{"formula": "ScAlSb2", "sg": "R3m", "case": "neutral Al monovacancy (VAl), 28-atom supercell, referenced to the pure elements", "xc": "PET-OMat-S (machine-learned potential)", "defect formation enthalpy ΔHf [eV]": 2.7}
{"formula": "BiSbS3", "case": "neutral Sb vacancy in a sheet, 20-atom cell, from the pure elements", "xc": "PET-OMat-S (machine-learned potential)", "defect formation enthalpy ΔHf [eV]": 2.9}
{"formula": "InGa2Se3", "case": "two-dimensional crystal", "xc": "PBE", "remark": "doubtful: it includes the strain energy of another functional's geometry", "ΔHf [eV per atom]": -0.5}
{"formula": "BaSrF2I2", "sg": "P2_1/m", "xc": "SevenNet-0 (machine-learned potential)", "remark": "without LO-TO splitting", "highest Γ-point phonon frequency [cm-1]": 321}
{"formula": "MoSeTe", "sg": "R3m", "case": "two-dimensional crystal, 3-layer", "xc": "LDA", "remark": "doubtful", "electron affinity (EA) [eV]": 3.6}
{"formula": "WMoO6", "sg": "Pc", "case": "Ta on the W site (TaW), on 1 of 4 sublattice sites", "xc": "LDA", "remark": "doubtful", "total spin magnetic moment of the cell [Bohr magnetons]": 0.410, "largest atomic spin magnetic moment [Bohr magnetons]": 0.040}
{"formula": "CdZn2In2O6", "sg": "R3m", "case": "neutral Zn-on-In antisite (5-fold site), 44-atom cell", "xc": "LDA", "remark": "doubtful: a missing or small moment may come from starting with too little spin, or none", "total spin magnetic moment of the cell [Bohr magnetons]": 0.000, "largest atomic spin magnetic moment [Bohr magnetons]": 0.000}
{"formula": "CuAu-type LiBi", "case": "(110)-oriented surface, t_film = 9.4 Å", "xc": "PBEsol", "average nearest-neighbour interatomic distance [Å]": 3.023, "z_max − z_min of the slab's atomic positions [Å]": 6.828, "shortest nearest-neighbor distance [Å]": 2.998}
{"formula": "α-SnS", "sg": "Pnma", "case": "(010) surface, 4.0 Å film", "observed": "SnS (Pnma): ionisation energy = 4.71 eV (single crystal, 300 K, XPS)", "xc": "r²SCAN", "ionization energy [eV]": 5.2}
{"formula": "sphalerite ZnTe", "case": "(110)-oriented surface, t_film = 10.9 Å", "observed": "ZnTe (zincblende, F-43m): electron affinity = 3.53 eV (300 K)", "xc": "PBE0@PBE", "electron affinity (EA) [eV]": 3.0}
{"formula": "NaBiSSe", "sg": "R3m", "case": "(11-20)-oriented surface, t_film = 4.1 Å", "xc": "PBE", "electron affinity (EA) [eV]": 2.7}
{"formula": "CSi7", "sg": "Pm", "xc": "PBE", "ΔHf [eV per atom]": 0.2}
{"formula": "MnFeCl4", "sg": "C2/m", "xc": "rVV10", "volume [Å3/atom]": 22}
{"formula": "Cu4SnAs10", "sg": "R3m", "xc": "PBE", "a-axis length [Å]": 7.917, "length of lattice vector c [Å]": 19.26}
{"formula": "Ti2SiGe", "sg": "P2/m", "case": "(110)-oriented surface, t_film = 9.1 Å", "xc": "r²SCAN", "average DOS within approximately ±0.2 eV of the Fermi level [states/eV per atom]": 0.684}
{"formula": "Ag3Sb", "sg": "Pmmn", "case": "(100)-oriented surface, t_film = 4.9 Å", "xc": "PBE", "surface energy per unit area [J m⁻²]": 0.5}